At the hybrid DFT (HSE06) level, K3NaAu2As2 [Pm, No. 6] shows a formation energy per atom of -0.5 eV per atom.

According to PBEsol+DMFT, Zr3MnIn6 [Pm, No. 6] has a maximum long-time d-shell magnetic moment in the paramagnetic phase of 3.644 Bohr magnetons and a largest instantaneous d-shell magnetic moment of 3.762 Bohr magnetons.